First-principles data

Formula & Space group & System & Method & Remark & Result \\
\hline
ordered NiGe0.5Si0.5 & P2_1 & - & PBEsol & - & shortest nearest-neighbor distance 2.332 Å \\
W2NbS6 & Cm & - & LDA & - & average DOS within approximately ±0.2 eV of the Fermi level 0.333 states/eV per atom \\
HfSe(11-20) slab & P-6m2 & slab thickness = 3.5 Å & r2SCAN & - & electron work function 4.14 eV \\
layered CoLiO2 & - & v_{Co}^{0}, relative to the pure elements, supercell of 28 atoms & PBEsol & - & E_form 2.21 eV \\
ordered SnSe1.25S0.75 & Cm & - & PBE & - & polycrystalline shear modulus in the Voigt-Reuss-Hill approximation 21.02 GPa; E_VRH 52.07 GPa; largest normal-mode wavenumber at the simulation cell's Brillouin-zone center 283.9 cm-1; mixing energy relative to SnS2 and SnSe2 in the Fd-3m structure 3.773 meV/atom; Poisson's ratio (Voigt–Reuss–Hill average) 0.239; vL (polycrystal) 3.502 km s⁻¹ \\
GaInS3 & R3c & Pb_{In}, 1 in every 6 substituted & PBEsol & - & calculated highest occupied to lowest unoccupied eigenvalue gap 0.000 eV \\
GaInN2 & R-3m & - & PBEsol & - & cell volume per atom 11.0 A^3/atom \\
Zr2HfN3(001) slab & I4/mmm & slab thickness = 13.7 Å & PBE & - & electron work function 2.12 eV \\
NbAlN2Br2 & Pm & two-dimensional crystal, 1L nanosheet & HSE06 & - & calculated minimum direct energy gap 2.999 eV \\
GeSi3 & Cmcm & neutral Si interstitial, 32-atom cell, Si-rich & LDA & doubtful: it includes the strain energy of another functional's geometry & E_form 3.07 eV \\
Nb3CN2 & R32 & C_{N}^{0}, relative to the pure elements, supercell of 24 atoms & LDA & - & E_form 2.78 eV \\
Ti2AuYO6 & Pmn2_1 & - & MACE-MPA-0 (machine-learned potential) & - & cell volume per atom 12.2 A^3/atom \\